First-principles data

non-crystalline InGaZnO₄ formed by cooling at 270 kelvin per picosecond, Zn atom (bonded to 4 O; 2.65 Å from the defect) at interstitial H (charge -1; as a hydroxyl; nearest metals In at 2.4 Å, In at 2.6 Å, Zn at 2.6 Å, Zn at 2.8 Å and Ga at 2.9 Å) by HSE06 on r2SCAN geometries (remark: such values missed their lab check; a learned potential made the glass; it may ionize in a larger cell; metals trap two of the electrons, and in HSE06 such forms are almost never as stable as charge +1; includes a lasting rearrangement of the glass; the sign means little, as η is near 1) → C_Q (e²qQ/h) of ⁶⁷Zn -26.4 MHz